TiSi2 (Fddd), Ca migration by the vacancy mechanism, on Si's site, paired with a vacancy of Si, axes a < b < c / DFT-r2SCAN / Bader charge on Ca in the most stable configuration 1.11 e / m_Ca, lowest-energy state 0 Bohr magnetons / relaxation volume in the lowest-energy state 11.0 Å³ / shortest Ca-Ti distance in the lowest-energy state 2.58 Å / shortest Ca-Si distance in the lowest-energy state 2.75 Å
single Ca atom adsorbed on a free-standing 1H-MoS2 monolayer containing one substitutional Re at one Mo site, at the site where it adsorbs / r2SCAN+rVV10 / q_Bader(Ca) 1.51 e / Hirshfeld spin moment of Ca 0.04 Bohr magnetons / total spin moment M_tot 1 Bohr magnetons / nearest-neighbor Ca–S distance 2.61 Å / nearest-neighbor Ca–Mo distance 3.32 Å
Rh (Fm-3m), vacancy-mediated Ca diffusion, replacing rhodium, with a rhodium-site vacancy as its partner / DFT-r2SCAN / Bader charge on Ca in the most stable configuration 1.24 e / m_Ca, lowest-energy state 0 Bohr magnetons / relaxation volume in the lowest-energy state 3.1 Å³ / shortest Ca-Rh distance in the lowest-energy state 2.66 Å